1. Sr₃Ru₂S₇ in C2/m: PET-OMat-S (machine-learned potential) ΔEf -1.01 eV/atom
2. Sn₄GeSi₇ in Cm: DFT-PBEsol ΔEf 0.16 eV/atom
3. ZnHf₂O₅ in Cmcm: SevenNet-l3i5 (machine-learned potential) ΔEf -2.97 eV/atom
4. LiTaSe₃ in R3̄c: DFT-PBEsol ΔEf -0.71 eV/atom
5. CaZnF₄ in Cmmm: PBE+D3(BJ) ΔEf -3.10 eV/atom
6. Zn₃Se₂Te in Imm2: SevenNet-l3i5 (machine-learned potential) ΔEf -0.63 eV/atom
7. ordered Mg₀.₅Zn₀.₅O in P3m1, ordering with P3m1 symmetry, 33% of pairs unlike: LAK (remark: doubtful: it includes the strain energy of another functional's geometry) ΔEf -2.37 eV/atom
8. LaVTaO₆ in P312: DFT-PBE ΔEf -2.93 eV/atom
9. Li₂RhGa in F4̄3m: PET-MAD-S 1.6 (machine-learned potential) ΔEf -0.51 eV/atom
10. HfTa₃Si₄ in Pmm2: DFT-PBE ΔEf -0.29 eV/atom
11. KBi2 in Fd-3m: DFT-PBEsol ΔEf -0.30 eV/atom
12. AlPb₂NbO₆ in Pmm2: DFT-PBEsol ΔEf -2.25 eV/atom